First-principles data

Calculations on silver-site lead in silver aluminium oxide (AgAlO2) [Pna21, no. 33] (substituted fraction x = 1/8) with GAM (remark: doubtful: it includes the strain energy of another functional's geometry) yield a substitution energy of -0.1 eV. Calculations on Cl substituting for P in zinc-blende BP [F-43m] (1 in 27) with PBEsol yield a substitution energy of 4.4 eV. Calculations on copper-site platinum in TiCu2Al intermetallic [P63/mmc, no. 194] (substituted fraction x = 1/16) with PET-OMat-S (machine-learned potential) yield a substitution energy of -1.5 eV. With LDA, we obtain for selenium-site chlorine (site 3 of 3) in Li2Ta2Se3S [P3m1, no. 156] (substituted fraction x = 1/12) (remark: doubtful: it includes the strain energy of another functional's geometry) a substitution energy of 1.0 eV. With vdW-DF3-opt2, we obtain for Mo substituting for Ti in TiCu2Al4 [R3m] (1 in 4) (remark: doubtful: it includes the strain energy of another functional's geometry) a substitution energy of 0.1 eV. With BEEF-vdW, we obtain for Pb substituting for In in Ti4InN [P21/m] (1 in 4) (remark: doubtful: it includes the strain energy of another functional's geometry) a substitution energy of 0.6 eV. Calculations on zinc-site gallium in kesterite Cu2ZnGeTe4 (substituted fraction x = 1/4) with optB88-vdW (remark: doubtful: it includes the strain energy of another functional's geometry) yield a substitution energy of 0.3 eV. With HSE06, we obtain for oxygen-site nitrogen (site 8 of 9) in aluminium oxide (Al2O3) [Pm, no. 6] (substituted fraction x = 1/18) (remark: doubtful: it includes the strain energy of another functional's geometry) a substitution energy of 5.4 eV. With PET-MAD-S 1.6 (machine-learned potential), we obtain for sulfur-site selenium (next to 3 Hf and 3 Sc) in Sc3HfC2S2 [P3m1, no. 156] (substituted fraction x = 1/8) a substitution energy of 0.8 eV. With HSE06, we obtain for sulfur-site phosphorus (site 5 of 5) in HgZn5S5Se [P3m1, no. 156] (substituted fraction x = 1/20) (remark: doubtful: it includes the strain energy of another functional's geometry) a substitution energy of 2.9 eV. Calculations on silver-site copper in AgSn5 intermetallic [Fmmm, no. 69] (substituted fraction x = 1/4) with r²SCAN yield a substitution energy of 0.0 eV. With SCAN+rVV10, we obtain for carbon-site nitrogen (site 4 of 4) in tantalum titanium carbide Ta2TiC3 [P-3m1, no. 164] (substituted fraction x = 1/24) (remark: doubtful: it includes the strain energy of another functional's geometry) a substitution energy of -1.1 eV.